First-principles data

Crystal & Symmetry & Method & Mean atomic volume [Å^3/atom] \\
\hline
MnCo₂Ni₃ & C2/m & PBEsol & 10.7 \\
Ge3Sn & P-4m2 & PET-OMAD-S (machine-learned potential) & 25.6 \\